Simulation summary

We ran DFT-r2SCAN on Ba2Bi2O5 (P21/c) and found that its mean Li half-cell voltage on discharge to 1.5 V is 1.68 V, its specific capacity Q for Li at potentials ≥ 1.5 V is 208 mAh/g, its volume change on Li uptake down to 1.5 V is 35 % and its share of the capacity that could be charge-compensated by complete reduction of bismuth is 100 %.
We ran r2SCAN+U on CrF3 (R-3c) and found that its mean Li half-cell voltage on discharge to 1.5 V is 2.30 V, its specific capacity Q for Li at potentials ≥ 1.5 V is 738 mAh/g and its volume change on Li uptake down to 1.5 V is 31 %.
When Li4Sn3O8 (R-3m) is calculated with DFT-r2SCAN, the mean Li half-cell voltage on discharge to 1.5 V is 1.98 V, the specific capacity Q for Li at potentials ≥ 1.5 V is 70 mAh/g, the volume change on Li uptake down to 1.5 V is -2 % and the share of the capacity that could be charge-compensated by complete reduction of tin is 100 %.